{"compound": "tetragonal (P4mm) PbTiO3(001) sandwiched between short-circuited Ag(001) electrodes", "system": "17 cation planes thick, ending in PbO, fcc Ag strained to fit the film, abrupt single-domain model, planes counted from the interface that the polarization points away from", "method": "r2SCAN+rVV10", "remark": "not checked against measurements; the electrode is strained by up to 5.0%", "cation ⟨q_Bader⟩ in cation layer 7 [e]": 1.44, "cation ⟨q_Bader⟩ in cation layer 8 [e]": 2.31, "cation ⟨q_Bader⟩ in cation layer 9 [e]": 1.44, "cation ⟨q_Bader⟩ in cation layer 10 [e]": 2.31, "cation ⟨q_Bader⟩ in cation layer 11 [e]": 1.44, "cation ⟨q_Bader⟩ in cation layer 12 [e]": 2.31}
{"compound": "CoSi2(001)/Pca2_1-Hf0.5Zr0.5O2(001)/CoSi2(001) junction in short circuit with Co termination of both electrodes", "system": "8 cation planes thick, ordered alloy, fluorite-type CoSi2 strained to fit the film, abrupt single-domain model, polarization counted from cubic fluorite, polarized from bottom to top, with one O vacancy in the outermost layer at the top interface, one per 53 Å², neutral cell, planes counted from the interface that the polarization points away from", "method": "r2SCAN+rVV10", "remark": "not checked against measurements; the electrode is strained by up to 5.1%", "cation ⟨q_Bader⟩ in cation layer 7 [e]": 2.67, "cation ⟨q_Bader⟩ in cation layer 8 [e]": 2.31}
{"compound": "polar Pca2_1 HfO2(001) slab between the (111) faces of two gold electrodes shorted together", "system": "8 cation planes thick, fcc Au strained to fit the film, abrupt single-domain model, polarization counted from cubic fluorite, planes counted from the interface that the polarization points away from", "method": "r2SCAN+rVV10", "remark": "not checked against measurements; an electrode reconstructed", "cation ⟨q_Bader⟩ in cation layer 7 [e]": 2.66, "cation ⟨q_Bader⟩ in cation layer 8 [e]": 2.54}
{"compound": "short-circuited Pt(111)/wurtzite AlN(0001)/Pt(111) capacitor", "system": "12-cation-layer monodomain film, abrupt interfaces, face-centered cubic platinum strained to match, polarization pointing from the first layer to the last", "method": "r2SCAN+rVV10", "remark": "not checked against measurements; an electrode reconstructed", "cation ⟨q_Bader⟩ in cation layer 7 [e]": 2.40, "cation ⟨q_Bader⟩ in cation layer 8 [e]": 2.40, "cation ⟨q_Bader⟩ in cation layer 9 [e]": 2.40, "cation ⟨q_Bader⟩ in cation layer 10 [e]": 2.40, "cation ⟨q_Bader⟩ in cation layer 11 [e]": 2.40, "cation ⟨q_Bader⟩ in cation layer 12 [e]": 2.35}
{"compound": "a shorted capacitor of wurtzite Al0.67Sc0.33N (0001) between Al(111) electrodes", "system": "8 cation planes thick, ordered alloy with zigzag chains of the rarer cation, fcc Al strained to fit the film, abrupt single-domain model, with 1 N added for each outermost cation at its top interface, polarized away from the top interface, planes counted from the interface that the polarization points away from", "method": "r2SCAN+rVV10", "remark": "not checked against measurements; an electrode reconstructed", "cation ⟨q_Bader⟩ in cation layer 7 [e]": 2.23, "cation ⟨q_Bader⟩ in cation layer 8 [e]": 2.06}
{"compound": "a shorted capacitor of wurtzite GaN (0001) between B-ended ZrB2(0001) electrodes", "system": "8 cation planes thick, AlB2-type ZrB2 strained to fit the film, abrupt single-domain model, planes counted from the interface that the polarization points away from", "method": "r2SCAN+rVV10", "remark": "not checked against measurements", "cation ⟨q_Bader⟩ in cation layer 7 [e]": 1.62, "cation ⟨q_Bader⟩ in cation layer 8 [e]": 1.44}
{"compound": "hexagonal wurtzite AlN(0001) slab between the Co-terminated (001) surfaces of two CoAl electrodes shorted together", "system": "8 cation layers thick, CsCl-type CoAl strained to match the film, single domain with abrupt interfaces, layers numbered along the polarization direction", "method": "r2SCAN+rVV10", "remark": "not checked against measurements", "cation ⟨q_Bader⟩ in cation layer 7 [e]": 2.40, "cation ⟨q_Bader⟩ in cation layer 8 [e]": 2.27}
{"compound": "a shorted capacitor of wurtzite GaN (0001) between Hf-ended HfN(111) electrodes", "system": "8 cation planes thick, rock-salt HfN strained to fit the film, single domain, planes counted from the interface that the polarization points away from", "method": "r2SCAN+rVV10", "remark": "not checked against measurements; an interface reacted", "cation ⟨q_Bader⟩ in cation layer 7 [e]": 1.36, "cation ⟨q_Bader⟩ in cation layer 8 [e]": 0.24}
{"compound": "a shorted capacitor of wurtzite Al0.75Sc0.25N (0001) between Mo(110) electrodes", "system": "8 cation planes thick, ordered alloy with zigzag chains of the rarer cation, bcc Mo strained to fit the film, abrupt single-domain model, planes counted from the interface that the polarization points away from", "method": "r2SCAN+rVV10", "remark": "not checked against measurements; the electrode is strained by up to 6.3%", "cation ⟨q_Bader⟩ in cation layer 7 [e]": 2.26, "cation ⟨q_Bader⟩ in cation layer 8 [e]": 2.05}
{"compound": "polar Pca2_1 Hf0.5Zr0.5O2(001) slab between the (110) faces of two tungsten electrodes shorted together", "system": "8 cation planes thick, ordered alloy, bcc W strained to fit the film, abrupt single-domain model, polarization counted from cubic fluorite, with 1/2 O removed for each outermost cation at its top interface, polarized away from the top interface, planes counted from the interface that the polarization points away from", "method": "r2SCAN+rVV10", "remark": "not checked against measurements", "cation ⟨q_Bader⟩ in cation layer 7 [e]": 2.66, "cation ⟨q_Bader⟩ in cation layer 8 [e]": 2.28}
{"compound": "a shorted capacitor of wurtzite AlN (0001) between N-ended MoN(0001) electrodes", "system": "8 cation planes thick, NiAs-type MoN strained to fit the film, abrupt single-domain model, planes counted from the interface that the polarization points away from", "method": "r2SCAN+rVV10", "remark": "not checked against measurements; an electrode reconstructed", "cation ⟨q_Bader⟩ in cation layer 7 [e]": 2.40, "cation ⟨q_Bader⟩ in cation layer 8 [e]": 2.41}
{"compound": "shorted FeCAP made of (001)-oriented Pca21 Hf0.5Zr0.5O2 and (0001)-oriented, boron-terminated ZrB2 electrodes", "system": "8 cation planes thick, ordered alloy, AlB2-type ZrB2 strained to fit the film, abrupt single-domain model, polarization counted from cubic fluorite, planes counted from the interface that the polarization points away from", "method": "r2SCAN+rVV10", "remark": "not checked against measurements", "cation ⟨q_Bader⟩ in cation layer 7 [e]": 2.67, "cation ⟨q_Bader⟩ in cation layer 8 [e]": 2.47}
{"compound": "tetragonal (P4mm) PbTiO3(001) sandwiched between short-circuited Pd(001) electrodes", "system": "17 cation planes thick, ending in PbO, fcc Pd strained to fit the film, abrupt single-domain model, planes counted from the interface that the polarization points away from", "method": "r2SCAN+rVV10", "remark": "not checked against measurements", "cation ⟨q_Bader⟩ in cation layer 7 [e]": 1.43, "cation ⟨q_Bader⟩ in cation layer 8 [e]": 2.30, "cation ⟨q_Bader⟩ in cation layer 9 [e]": 1.43, "cation ⟨q_Bader⟩ in cation layer 10 [e]": 2.30, "cation ⟨q_Bader⟩ in cation layer 11 [e]": 1.43, "cation ⟨q_Bader⟩ in cation layer 12 [e]": 2.30}
{"compound": "short-circuited metal-ferroelectric-metal capacitor of P4mm PbTiO3(001) with SrO-terminated SrRuO3(001) as the metal", "system": "17 cation planes thick, ending in TiO2, cubic perovskite SrRuO3 strained to fit the film, abrupt single-domain model, planes counted from the interface that the polarization points away from", "method": "r2SCAN+rVV10", "remark": "not checked against measurements", "cation ⟨q_Bader⟩ in cation layer 7 [e]": 2.32, "cation ⟨q_Bader⟩ in cation layer 8 [e]": 1.44, "cation ⟨q_Bader⟩ in cation layer 9 [e]": 2.32, "cation ⟨q_Bader⟩ in cation layer 10 [e]": 1.44, "cation ⟨q_Bader⟩ in cation layer 11 [e]": 2.32, "cation ⟨q_Bader⟩ in cation layer 12 [e]": 1.44}
{"compound": "a shorted capacitor of tetragonal (P4mm) BaTiO3 (001) between O-ended RuO2(110) electrodes", "system": "11 cation planes thick, ending in BaO, rutile RuO2 strained to fit the film, single domain, planes counted from the interface that the polarization points away from", "method": "r2SCAN+rVV10", "remark": "not checked against measurements; an interface reacted", "cation ⟨q_Bader⟩ in cation layer 7 [e]": 1.56, "cation ⟨q_Bader⟩ in cation layer 8 [e]": 2.29, "cation ⟨q_Bader⟩ in cation layer 9 [e]": 1.56, "cation ⟨q_Bader⟩ in cation layer 10 [e]": 2.25, "cation ⟨q_Bader⟩ in cation layer 11 [e]": 1.59}
{"compound": "short-circuited Pd(111)/wurtzite AlN(0001)/Pd(111) capacitor", "system": "8-cation-layer monodomain film, abrupt interfaces, face-centered cubic palladium strained to match, polarization pointing from the first layer to the last", "method": "r2SCAN+rVV10", "remark": "not checked against measurements", "cation ⟨q_Bader⟩ in cation layer 7 [e]": 2.40, "cation ⟨q_Bader⟩ in cation layer 8 [e]": 2.32}
{"compound": "a shorted capacitor of tetragonal (P4mm) BaTiO3 (001) between TiN(001) electrodes", "system": "16 cation planes thick, ending in TiO2 below and BaO above, rock-salt TiN strained to fit the film, abrupt single-domain model, polarized away from the top interface, planes counted from the interface that the polarization points away from", "method": "r2SCAN+rVV10", "remark": "not checked against measurements; the electrode is strained by up to 6.1%", "cation ⟨q_Bader⟩ in cation layer 7 [e]": 1.56, "cation ⟨q_Bader⟩ in cation layer 8 [e]": 2.27, "cation ⟨q_Bader⟩ in cation layer 9 [e]": 1.56, "cation ⟨q_Bader⟩ in cation layer 10 [e]": 2.28, "cation ⟨q_Bader⟩ in cation layer 11 [e]": 1.56, "cation ⟨q_Bader⟩ in cation layer 12 [e]": 2.28}
{"compound": "hexagonal wurtzite AlN(0001) slab between the Ni-terminated (001) surfaces of two NiAl electrodes shorted together", "system": "8 cation layers thick, CsCl-type NiAl strained to match the film, single domain with abrupt interfaces, layers numbered along the polarization direction", "method": "r2SCAN+rVV10", "remark": "not checked against measurements; the electrode is strained by up to 6.0%", "cation ⟨q_Bader⟩ in cation layer 7 [e]": 2.39, "cation ⟨q_Bader⟩ in cation layer 8 [e]": 2.25}
{"compound": "shorted FeCAP made of (001)-oriented Pca21 Hf0.5Zr0.5O2 and (111)-oriented, titanium-terminated TiN electrodes", "system": "8 cation planes thick, ordered alloy, rock-salt TiN strained to fit the film, abrupt single-domain model, polarization counted from cubic fluorite, with 1 O added for each outermost cation at its top interface, polarized toward the top interface, planes counted from the interface that the polarization points away from", "method": "r2SCAN+rVV10", "remark": "not checked against measurements", "cation ⟨q_Bader⟩ in cation layer 7 [e]": 2.65, "cation ⟨q_Bader⟩ in cation layer 8 [e]": 2.56}
{"compound": "tetragonal (P4mm) BaTiO3(001) sandwiched between short-circuited Pt(001) electrodes", "system": "13 cation planes thick, ending in TiO2, fcc Pt strained to fit the film, abrupt single-domain model, planes counted from the interface that the polarization points away from", "method": "r2SCAN+rVV10", "remark": "not checked against measurements", "cation ⟨q_Bader⟩ in cation layer 7 [e]": 2.30, "cation ⟨q_Bader⟩ in cation layer 8 [e]": 1.56, "cation ⟨q_Bader⟩ in cation layer 9 [e]": 2.30, "cation ⟨q_Bader⟩ in cation layer 10 [e]": 1.56, "cation ⟨q_Bader⟩ in cation layer 11 [e]": 2.29, "cation ⟨q_Bader⟩ in cation layer 12 [e]": 1.56}
{"compound": "polar Pca2_1 Hf0.5Zr0.5O2(001) slab between the (110) faces of two molybdenum electrodes shorted together", "system": "8 cation planes thick, ordered alloy, bcc Mo strained to fit the film, abrupt single-domain model, polarization counted from cubic fluorite, polarized from bottom to top, with one O vacancy between cation planes 2 and 3 from the bottom, on a site that is fourfold in the bulk, one per 79 Å², neutral cell, planes counted from the interface that the polarization points away from", "method": "r2SCAN+rVV10", "remark": "not checked against measurements", "cation ⟨q_Bader⟩ in cation layer 7 [e]": 2.66, "cation ⟨q_Bader⟩ in cation layer 8 [e]": 2.27}
{"compound": "a shorted capacitor of wurtzite Zn0.67Mg0.33O (0001) between Nb-ended NbN(111) electrodes", "system": "8 cation planes thick, ordered alloy with zigzag chains of the rarer cation, rock-salt NbN strained to fit the film, single domain, planes counted from the interface that the polarization points away from", "method": "r2SCAN+rVV10", "remark": "not checked against measurements; an interface reacted", "cation ⟨q_Bader⟩ in cation layer 7 [e]": 1.17, "cation ⟨q_Bader⟩ in cation layer 8 [e]": 0.72}
{"compound": "RhAl/ZrO2/RhAl capacitor (polar Pca2_1 (001) film, (110) electrodes, short-circuited)", "system": "8-cation-layer film, RhAl (CsCl structure) strained to the film lattice, abrupt monodomain model, polarization referenced to the cubic fluorite phase and pointing from the first layer to the last", "method": "r2SCAN+rVV10", "remark": "not checked against measurements", "cation ⟨q_Bader⟩ in cation layer 7 [e]": 2.68, "cation ⟨q_Bader⟩ in cation layer 8 [e]": 2.43}
{"compound": "metal–ferroelectric–metal stack (P4mm KNbO3 (001) film, RuAl (001) electrodes with Ru termination, short-circuited)", "system": "17-cation-layer film, KO termination, CsCl-structured RuAl strained to the film lattice, abrupt monodomain model, polarization pointing from the first layer to the last", "method": "r2SCAN+rVV10", "remark": "not checked against measurements; the electrode is strained by up to 5.8%", "cation ⟨q_Bader⟩ in cation layer 7 [e]": 0.83, "cation ⟨q_Bader⟩ in cation layer 8 [e]": 2.86, "cation ⟨q_Bader⟩ in cation layer 9 [e]": 0.83, "cation ⟨q_Bader⟩ in cation layer 10 [e]": 2.85, "cation ⟨q_Bader⟩ in cation layer 11 [e]": 0.83, "cation ⟨q_Bader⟩ in cation layer 12 [e]": 2.85}